DFT results

| Compound | System | Method | Remark | Surface work function prior to functionalisation [eV] |
|---|---|---|---|---|
| bare Al(111) substrate | ordered monolayer of the phosphonic acid C6H2F5O3P (R-PO(OH)2 → RPO3H* + ½ H2, R = pentafluorophenyl), coverage 2.9 molecules nm⁻², 1 per surface cell | r2SCAN+rVV10 on rev-vdW-DF2 geometries | not checked against measurements | 4.14 |